{"formula": "Hf2Zr2Co2In5", "sg": "P2/m", "case": "V(Zr)⁰ defect, supercell size: 33 atoms, reference: pure elements", "xc": "r2SCAN+rVV10", "ΔEf [eV]": 2.79}
{"formula": "Mg2Pb2Se3Te", "sg": "P1", "case": "Se(i)⁰ defect, supercell size: 32 atoms, reference: pure elements", "xc": "BEEF-vdW", "remark": "doubtful: it includes the strain energy of another functional's geometry", "ΔEf [eV]": 0.37}
{"formula": "Zn4S3Te", "sg": "Amm2", "case": "Zn(i)⁰ defect, supercell size: 32 atoms, reference: pure elements", "xc": "DFT (PBEsol)", "ΔEf [eV]": 2.41}
{"formula": "Ga8NP7", "sg": "R3", "case": "neutral P-on-Ga antisite (site 1 of 4), 32-atom cell, from the pure elements", "xc": "r2SCAN+D3(BJ)-ATM", "ΔEf [eV]": 1.68}
{"formula": "Zr5In3", "sg": "P6_3/mcm", "case": "O(i)⁰ defect, 32-atom supercell, In-rich conditions", "xc": "MS0", "remark": "doubtful: it includes the strain energy of another functional's geometry", "ΔEf [eV]": -5.71}
{"formula": "LiF", "sg": "I4/mmm", "case": "V(F)⁰ defect, -1.6% biaxial (001) strain, 32-atom supercell, F-rich conditions", "xc": "r2SCAN+D4", "remark": "doubtful: it includes the strain energy of another functional's geometry", "ΔEf [eV]": 7.68}
{"formula": "TaW2Mo", "sg": "F-43m", "case": "V(Mo)⁰ defect, supercell size: 32 atoms, reference: pure elements", "xc": "TM", "remark": "doubtful: it includes the strain energy of another functional's geometry", "ΔEf [eV]": 4.23}
{"formula": "Hf3S4Te2", "sg": "P3m1", "case": "neutral Hf vacancy (site 3 of 3), 36-atom cell, from the pure elements", "xc": "rev-vdW-DF2", "remark": "doubtful: it includes the strain energy of another functional's geometry", "ΔEf [eV]": 4.52}
{"formula": "AgCuAsO4", "sg": "I-4", "case": "Li(i)⁰ defect, supercell size: 28 atoms, reference: pure elements", "xc": "BEEF-vdW", "ΔEf [eV]": -3.03}
{"formula": "VRh2Pt", "sg": "Ama2", "case": "Vac(Rh)⁰ defect (next to 2 Pt, 6 Rh and 4 V), supercell size: 32 atoms, reference: pure elements", "xc": "DFT (r2SCAN)", "ΔEf [eV]": 2.14}
{"formula": "CdZn7Te8", "sg": "P3m1", "case": "V(Te)⁰ defect (site 8 of 8), supercell size: 48 atoms, reference: pure elements", "xc": "DFT (r2SCAN)", "ΔEf [eV]": 3.38}
{"formula": "Hf3Co3Ga", "sg": "Cmcm", "case": "V(Co)⁰ defect (9-fold site), supercell size: 42 atoms, reference: pure elements", "xc": "hybrid DFT (HSE06)", "remark": "doubtful: it includes the strain energy of another functional's geometry", "ΔEf [eV]": 1.47}